According to r²SCAN on r²SCAN+rVV10 geometries, a surface Cu atom (bonded to 9 Cu, and to 2 C of the adsorbate; 0.1 Å below the adsorbate-free surface's top heavy atom) beside the adsorbed product of the step C5H5* → C5H4* + H* (earlier: Cp is adsorbed alone) on clean (111) surface of copper (at a coverage of 1.14/nm²) (remark: the product may have lower forms) has a Bader charge of Cu (ground state) of 0.14 e and a Bader charge of Cu (with the core hole, counting its charge) of 0.64 e.

At the r2SCAN level, diffusion of interstitial copper in orthorhombic dinickel silicide (Ni2Si) (space group Pnma) (b is the shortest and c the longest lattice vector) shows a Bader charge of Cu (at the transition state) of -0.35 e, a magnetic moment of Cu (at the transition state) of 0 μB, a relaxation volume (at the transition state) of 19.1 Å³, a shortest Cu-Si distance (at the transition state) of 2.10 Å and a shortest Cu-Ni distance (at the transition state) of 2.14 Å.

At the r²SCAN on r²SCAN+rVV10 geometries level, a surface Cu atom (bonded to O, and to F of the adsorbate; 0.7 Å below the adsorbate-free surface's top heavy atom) beside reacted HF (split into F (on Cu) and H (on O)) on clean (111) surface of Cu2O (at a coverage of 0.81/nm²) (remark: another termination may be more stable; the surface is metastable, as it has a lower form; includes a rearrangement of the slab; other products may be lower) shows a Bader charge of Cu (ground state) of 0.59 e and a Bader charge of Cu (with the core hole, counting its charge) of 1.15 e.

According to r2SCAN, diffusion of interstitial copper in cubic ruthenium monosilicide (RuSi) (space group Pm-3m) has a Bader charge of Cu (at the transition state) of -0.55 e, a magnetic moment of Cu (at the transition state) of 0 μB, a relaxation volume (at the transition state) of 21.7 Å³, a shortest Cu-Si distance (at the transition state) of 2.00 Å and a shortest Cu-Ru distance (at the transition state) of 2.25 Å.

According to r2SCAN, Cu migration by the vacancy mechanism in Pd2Si (space group P-62m) (on Pd's site, paired with a vacancy of Pd) has a Bader charge of Cu (at the transition state) of 0.08 e, a magnetic moment of Cu (at the transition state) of 0 μB, a relaxation volume (at the transition state) of -3.8 Å³, a shortest Cu-Si distance (at the transition state) of 2.41 Å and a shortest Cu-Pd distance (at the transition state) of 2.69 Å.

At the r2SCAN level, vacancy-mediated copper diffusion in cubic Mo3Al intermetallic (space group Pm-3n) (on the Mo sublattice, in a pair with one Mo vacancy) shows a Bader charge of Cu (at the transition state) of -0.72 e, a magnetic moment of Cu (at the transition state) of 0 μB, a relaxation volume (at the transition state) of -2.6 Å³, a shortest Cu-Al distance (at the transition state) of 2.49 Å and a shortest Cu-Mo distance (at the transition state) of 2.51 Å.

According to r2SCAN, vacancy-mediated copper diffusion in hexagonal niobium disilicide (NbSi2) (space group P6222) (on the Si sublattice, in a pair with one Si vacancy) has a Bader charge of Cu (at the transition state) of -0.15 e, a magnetic moment of Cu (at the transition state) of 0 μB, a relaxation volume (at the transition state) of 0.6 Å³, a shortest Cu-Nb distance (at the transition state) of 2.55 Å and a shortest Cu-Si distance (at the transition state) of 2.60 Å.

At the r2SCAN level, Cu migration by the vacancy mechanism in RhAl (space group Pm-3m) (on Rh's site, paired with a vacancy of Rh) shows a Bader charge of Cu (in the lowest state) of -0.81 e, a magnetic moment of Cu (in the lowest state) of 0 μB, a relaxation volume (in the lowest state) of -4.2 Å³, a shortest Cu-Al distance (in the lowest state) of 2.57 Å and a shortest Cu-Rh distance (in the lowest state) of 2.94 Å.